First-principles data

CaLaMn2Ge2 [P4mm]; PBE; net magnetization 0.0 Bohr magnetons per atom